DFT results

We ran r2SCAN+SOC on rubidium tin zinc telluride (Rb2SnZn2Te4) in C2/m, No. 12 (remark: doubtful) and found that its electron effective mass is 0.37 m0. We ran MACE-MPA-0 (machine-learned potential) on CoRh2In in Fm-3m and found that its volume is 15.1 Å^3/atom. When ordered Sr0.75Ca1.25As in C2, No. 5 is calculated with PET-OMat-S (machine-learned potential), the ω_max(Γ) of the simulation cell is 210.5 cm-1 and the Sr2As–Ca2As mixing energy (I4/mmm endmembers as reference) is 39.62 meV atom⁻¹. We ran LDA on In2Al2PSb3 in R3m, No. 160 (-3% (0001) biaxial strain) and found that its electronic density of states near the Fermi level (within about 0.2 eV) is 0.086 states/eV per atom. We ran r²SCAN on BaCdH2O2At2 in Cm, No. 8 (remark: doubtful) and found that its hole effective mass (harmonic mean over directions) is 1.180 m0. We ran optB88-vdW on hafnium scandium manganese germanide (Hf2ScMn3Ge3) in Amm2, No. 38 and found that its electronic density of states near the Fermi level (within about 0.4 eV) is 0.759 states/eV per atom, its spin polarization ratio near the Fermi energy is -9.53 % and its largest local spin magnetic moment μ_spin is 2.641 μB. When Sr2LuPO6 in Fm-3m, No. 225 (initialized in the C2/m phase) is calculated with GGA-PBEsol, the minimum optical phonon frequency ω_min at the Γ point (imaginary modes negative) is 51.64 cm-1, the mean clamped-ion dielectric constant is 4.157, the polarization-averaged long-wavelength refractive index is 2.039 and the optical anisotropy Δn (ne − no) is 0.000. We ran r²SCAN on MnGa2S3O in P1 and found that its volume is 19.7 Å^3/atom. We ran Stillinger-Weber (force field) on CdZn4S3Te2 in R3m, No. 160 and found that its minimum optical phonon frequency ω_min at the Γ point (imaginary modes negative) is 41.53 cm-1. When PbSiO4 in I-4, No. 82 is calculated with rSCAN, the formation energy from the elements is -1.81 eV/atom. When Mg2SnHg3Se3Te3 in Cm, No. 8 is calculated with HSE, the calculated lowest direct band-gap energy E_dir is 1.282 eV. We ran GGA-PBEsol on strontium lead phosphide (SrPbP) in P4/nmm, No. 129 (under 3 GPa pressure) and found that its minimum optical phonon frequency ω_min at the Γ point (imaginary modes negative) is 39.26 cm-1.